DFT results

- InGaNAs (P3m1, trigonal), +1% isotropic strain within the (11-20) plane: r2SCAN ε⊥ (normal to the (11-20) plane) -0.745 %
- ordered Ga0.5Al0.5P (P3m1, trigonal), +1.2% isotropic strain within the (11-20) plane: PBE ε⊥ (normal to the (11-20) plane) -0.648 %
- CrCo3Tl2Se4 (P-4m2, tetragonal): LDA (remark: doubtful) D(E) averaged from about 0.2 eV below to about 0.2 eV above EF 0.566 states/eV per atom, spin polarization near the Fermi level 30.48 %, maximum site-projected spin moment 2.301 μ_B
- Pb4Zr2Sb2O13 (Imm2, orthorhombic), P = 9 GPa: r2SCAN a-axis length 7.422 angstrom, cell length b 7.418 angstrom, unit-cell parameter c 10.50 angstrom, ρ_calc 8.403 g/cc, mean nearest-neighbour (NN) spacing 2.053 angstrom, shortest Zr nearest-neighbour distance 2.037 angstrom
- KCuH2O2 (Pm): GW (G0W0 from PBE) theoretical lowest direct bandgap 2.123 eV
- PbSi5C6 (P31m, trigonal): WC theoretical lowest direct bandgap 2.485 eV
- niobium phosphide (NbP) (P-6m2, hexagonal), +1.5% isotropic strain within the (0001) plane: SCAN volume 16.2 A^3/atom
- mercuric selenide (HgSe) (P3221, trigonal): PBE (remark: doubtful) ρ_calc 7.769 g/cc, a-axis length 4.556 angstrom; vs experiment: HgSe (zincblende, F-43m): density = 8.27 g/cm³
- zinc-blende gallium bismuthide (F-43m, cubic): rSCAN theoretical band gap 0.00 eV
- SnGe4Se5 (Cm), -3% biaxial strain in the (001) plane, other dimensions held: PBEsol mean nearest-neighbour (NN) spacing 2.656 angstrom, shortest Se nearest-neighbour distance 2.641 angstrom, distance from selenium to the furthest atom in its first coordination sphere 2.935 angstrom
- MnFePt6 (P4/mmm), +1.5% uniaxial strain along [110]: PBEsol volume 14.5 A^3/atom
- ordered GaSb0.5As1.5 (Imm2, orthorhombic): PBE D(E) averaged from about 0.2 eV below to about 0.2 eV above EF 0.200 states/eV per atom
- HfSSe (P3m1, trigonal), +1.5% isotropic strain within the (0001) plane: r2SCAN+D3(BJ) mh* (harmonic average over directions) 0.299 m_0, energy difference ΔE with respect to the unstrained lattice 5.095 meV/atom, mean in-plane stress (negative in compression) 2.346 GPa
- ordered TiSi0.5Ge0.5 (C2/m, monoclinic): PET-OMAD-S (machine-learned potential) formation enthalpy -0.57 eV atom⁻¹
- TiMoSi2 (Pmm2): MACE-MPA-0 (machine-learned potential) (remark: doubtful: it relaxed to a cell whose proportions differ from the given one's by over 8%) volume 14.3 A^3/atom
- cubic lanthanum aluminum oxide (Pm-3m, cubic), +1.6% isotropic strain within the (001) plane: HSE06@PBE theoretical lowest direct bandgap 5.108 eV; vs experiment: unstrained LaAlO3 (perovskite, R-3c): band gap = 5.6 eV